First-principles data

Compound; Case; Method; Remark; EB(Ta 4f7/2) (EF = 0, calibrated to one experimental line) [eV]; XPS chemical shift of Ta 4f7/2 from the substrate component [eV]
bare Ta(110); "surface Ta atom (bonded to H and 10 Ta; level with the adsorbate-free surface's top heavy atom; one of 2 alike) beside the adsorbed product of the step Et* → CH2=CH2* + H* (earlier: Et is adsorbed alone), coverage 0.81 per nm²"; RPBE ΔSCF on r2SCAN+rVV10 geometries; the product may have lower forms; 21.87; 0.31